First-principles data

amorphous SiO2 with 4.1 OH/nm², reaction O-H* + (O)2BCl* → (O)3B* + HCl (later ligand exchange; following O-H* + BCl3 → O-BCl2* + HCl and then O-H* + O-BCl2* → (O)2BCl* + HCl; the grafted B is bonded to two O of the surface), in-plane supercell area 1.45 nm² | rev-vdW-DF2//r²SCAN+rVV10 (remark: r2SCAN+rVV10 missed its lab check on barriers; may be largely strain; one patch of a glass that a learned potential made) | activation barrier relative to the start of the reaction pathway 1.81 eV | reverse activation energy from the adsorbed products 0.52 eV
hydroxylated m-HfO2(001) with 7.6 bridging OH groups per nm², reaction O-H* + Si2Cl6 → O-Si(SiCl3)Cl2* + HCl (first ligand exchange; SiCl3 = trichlorosilyl), in-plane supercell area 1.06 nm² | ωB97M-V//r²SCAN+rVV10 (remark: not checked against measurements; other bonds change too) | reaction energy ΔE, separated reactants → separated products -1.89 eV | energy change from separated reactants to products still adsorbed on the surface -2.06 eV | desorption energy of the gaseous product 0.17 eV
InGaZnO4 (amorphous), Ga atom (bonded to 4 O at 1.82 to 1.88 Å) (the lower in coupling of 2 such), quenched, defect-free, sample ID 1 | r2SCAN (remark: such values missed their lab check; a learned potential made the glass) | ⁷¹Ga C_Q 10.0 MHz | asymmetry ηQ of the quadrupole coupling tensor 0.66
amorphous 2:1:2 indium-gallium-zinc oxide, O atom (bonded to 2 In, 1 Ga and 1 Zn; to 1 In, 1 Ga and 1 Zn without the defect; 3.25 Å from the defect) at interstitial H (charge +1; as a hydroxyl; nearest metals Ga at 2.3 Å, Ga at 2.3 Å, Zn at 2.7 Å, In at 2.8 Å and Zn at 3.0 Å) | HSE06 on r²SCAN geometries (remark: such values missed their lab check; a learned potential made the glass) | oxygen-17 quadrupolar coupling C_Q 3.07 MHz
clean (0001) facet of Ru, MoO2Cl2 adsorbed on a full inhibitor layer of butanal (bound by butanal → C4H7O* + ½ H2; 3.8 per nm²), less one molecule per cell,, in-plane cell area 1.57 nm² | r²SCAN+rVV10 (remark: not checked against measurements) | non-dissociative adsorption energy (negative if bound) -3.28 eV
hydroxylated m-ZrO2(-111) at a bridging OH coverage of 4.5 nm⁻², surface O atom (bonded to H and Zr, and to Ru of the adsorbate; 0.4 Å above the adsorbate-free surface's top heavy atom) beside intact adsorbed RuO4, coverage = 0.75/nm2 | HSE06 ΔSCF on r²SCAN+rVV10 geometries (remark: its lab check passed, but had no case like this; a bond of the surface opens) | EB(O 1s) (adsorbate-free surface E_vac = 0, calibrated to one experimental line) 536.14 eV | O 1s relative binding energy (substrate line set to zero) 1.51 eV
Σ77 (8-23)[11-2] symmetric tilt grain boundary in fcc Ir | LAK + Landauer transport (remark: the same calculation in r2SCAN missed its lab check) | area-normalized resistance 0.455 fΩ m² | mean electron reflection probability 47.7 % | specific Landauer conductance (per unit area) 1.049 ×10¹⁵ S/m²
gaseous GaF2Br, name: bromodifluorogallium | PBE0-D3(BJ)//ωB97X-D3(BJ) | IE_v 11.85 eV
gaseous TiHCl3⁺, doublet, rearranged, cation of: trichlorohydridotitanium | ωB97X-D3(BJ) | vibrational zero-point energy 0.315 eV | min. harmonic vib. freq. 64 cm-1 | highest harmonic vibrational frequency 2900 cm-1
P at the Σ11 (113)[1-10] symmetric tilt grain boundary in fcc Rh, solute coverage of 1.19 nm⁻² | r2SCAN (remark: this method missed its lab check) | segregation energy at the most stable site, relative to the most stable site in bulk Rh (negative = bound) -0.78 eV
a 4-atom Ni cluster on graphene, unreacted with the surface | r²SCAN+rVV10 (remark: this method missed its lab check) | energy of the heaped or upright form less the flat-lying form -0.84 eV
bare Co(0001), reaction [C6H17N2Si]* + CoCp2 → C5H5* + [C6H17N2Si]Co(C5H5)* (CoCp2 = bis(cyclopentadienyl)cobalt) at a full inhibitor layer of bis(dimethylamino)dimethylsilane (bound by SiMe2(NMe2)2 → SiC6H17N2* + ½ H2; 0.7 per nm²), 1.47 nm² cell, gas at 10 Pa | transition-state theory on optB88-vdW//r²SCAN+rVV10 (remark: not checked against measurements; with estimated vibrations) | log10 of the rate constant from the adsorbed state in s⁻¹ at 250 °C -1.3
H2 on the Si/Ti-terminated C54 TiSi2(131) surface (a < b < c setting) | rev-vdW-DF2 (remark: this method missed its lab check) | adsorption energy (negative values indicate binding) -0.39 eV
substitutional N on the O site in amorphous Ga-Zn-O (Ga:Zn = 1:1), O site, d(O–Ga) = 1.92, 1.96 Å and d(O–Zn) = 2.00, 2.21 Å in the pristine structure | r2SCAN (remark: a learned potential made the glass; not checked against measurements, and a related check on crystals missed; the RPA puts such levels lower in energy; one site in one model) | (−/+) level's depth below the conduction band minimum 1.56 eV
beta-Si3N4, v_Si, lowest-energy configuration for each charge state | HSE06 (remark: not checked against measurements) | algebraically smallest eigenvalue of Pij, the elastic dipole tensor, in the -2 charge state with EF at the valence-band edge (positive if the crystal expands) -10.4 eV | second-largest principal value of the elastic dipole tensor Pij at q = -2 with the Fermi level at the valence band edge (positive sign for expansion) 0.5 eV | largest principal value of the elastic dipole tensor in charge state -2 with the Fermi level at the VBM (positive for lattice expansion) 4.7 eV
gas-phase ion-pair formation e⁻ + Ru(CO)3(NCMe) → Ru(CO)2(NCMe)⁻ + CO⁺ + e⁻, NCMe: acetonitrile | ωB97M-V//ωB97X-D3(BJ) (remark: not checked against measurements) | thermodynamic threshold energy at 0 K 15.04 eV